Computed values

When the ligand transfer F* + HCOOH → HCOO* + HF, which hands HCOO to a top Al atom (originally bonded to 2 O and 2 F) on F-terminated α-Al2O3(0001) (10.2 F/nm²) (cell area 1.37 nm²) is calculated with ωB97M-V//r2SCAN+rVV10 (remark: r2SCAN+rVV10 missed its lab check on barriers; a lower path may exist; the starting site has a lower form), the reaction barrier with respect to the adsorbed reactant is 1.29 eV, the apparent activation barrier relative to the separated reactants is -0.40 eV, the reverse activation barrier relative to the adsorbed products is 0.93 eV and the highest overall barrier between any state and a later state, with the desorption step counted is 1.29 eV.
We ran r2SCAN+rVV10 on the etch step (*O)SiF3 + HF(g) → *OH + SiF4(g) (HF breaking the last Si-O back bond; once the site has reacted with 2 HF) on amorphous SiO2 with an areal fluorine density of 4.1 atoms/nm² (initial coordination shell of the reacting Si: 3 F at 1.56, 1.57 and 1.57 Å plus 1 O at 1.60 Å, scissile bond 1.60 Å, supercell area 1.45 nm²) (remark: this method missed its lab check on barriers; one patch of a glass that a learned potential made; one site of one small amorphous model; the surface is metastable, as it has a lower form) and found that its reaction barrier measured from the adsorbed initial state is 1.01 eV, its transition state energy E_TS referenced to the free reactants is 0.60 eV and its E_a,rev (from adsorbed products) is 1.02 eV.
We ran HSE06-D3(BJ)//r2SCAN+rVV10 on the reaction SnCl2(g) + H* → SnHCl2* (insertion in a surface bond) at a surface Si atom on H-covered Si(111) (1.15 nm² cell) (remark: not checked against measurements) and found that its ΔE‡ relative to the adsorbed reactants is 1.47 eV, its transition state energy E_TS referenced to the non-interacting reactants is 0.81 eV, its activation barrier for the reverse reaction is 1.51 eV and its overall kinetic barrier (largest E_later − E_earlier over all pairs of states) is 1.47 eV.
When the reaction Si4H10(g) → Si2H5* + Si2H5* (dissociative adsorption; the two halves go to facing atoms of two dimer rows) at whichever two nearby dimer atoms give the lowest path (bare Ge and bare Ge) on adsorbate-free Ge(001)-(2×1) (surface supercell of 2.56 nm²) is calculated with HSE06-D3(BJ)//r2SCAN+rVV10 (remark: r2SCAN+rVV10 missed its lab check on barriers; a lower path may exist), the activation energy with respect to the adsorbed reactant is 1.07 eV, the relative energy of the transition state (zero = separated reactants) is -0.20 eV, the activation energy of the reverse reaction is 1.85 eV and the overall kinetic barrier (largest cumulative energy climb between any state and a later one) is 1.07 eV.
We ran HSE06-D3(BJ)//r2SCAN+rVV10 on the reaction N-H* + SiH2Me2 → N-SiHMe2* + H2 (first ligand exchange) on β-Si3N4(0001) with NH2 at 6.0 × 10¹⁴ cm⁻² and NH at 6.0 × 10¹⁴ cm⁻² (simulation cell of area 1.50 nm²) (remark: r2SCAN+rVV10 missed its lab check on barriers) and found that its ΔE‡ relative to the adsorbed reactants is 1.48 eV, its transition state energy E_TS referenced to the non-interacting reactants is 1.07 eV, its activation barrier for the reverse reaction, starting from the adsorbed products is 1.89 eV and its overall barrier height including desorption, max(E_j − E_i) over all states i and later states j is 1.48 eV.
We ran r2SCAN+rVV10 on the reaction O-H* + WF6 → O-WF5* + HF (first ligand exchange) on hydroxylated wurtzite ZnO(10-10) with 3.0 singly coordinated (terminal) OH, 3.0 bridging OH and 3.0 H2O per nm² (surface supercell of 1.34 nm²) (remark: this method missed its lab check on barriers; other bonds change too) and found that its activation energy with respect to the adsorbed reactant is 1.17 eV, its relative energy of the transition state (zero = separated reactants) is -0.70 eV, its E_a,rev (from adsorbed products) is 0.65 eV and its energetic span δE, max(E_j − E_i) with state j after state i, desorption included is 1.24 eV.
When the reaction W(CO)6 → W(CO)5* + CO* (dissociative adsorption) on bare Re(0001) facet (surface supercell of 1.05 nm²) is calculated with RPBE//r2SCAN+rVV10 (remark: r2SCAN+rVV10 missed its lab check on barriers; a barrierless path may exist; a higher saddle may lie on the way; a lower path may exist; the saddle may be that of another motion), the activation energy with respect to the adsorbed reactant is 0.23 eV, the relative energy of the transition state (zero = separated reactants) is -0.39 eV, the activation energy of the reverse reaction is 0.27 eV and the overall kinetic barrier (largest cumulative energy climb between any state and a later one) is 1.09 eV.
When the reaction PH2* + H* → PH* + H2(g) (elimination from an adsorbed fragment; the group's H leaves with the other site's H) at a threefold atom at the trench's edge and the dimer atom that it bears (Ga-PH2 and As-H) on otherwise clean GaAs(001)-β2(2×4) (2.55 nm² cell) is calculated with r2SCAN+rVV10 (remark: not checked against measurements), the ΔE‡ is 2.17 eV.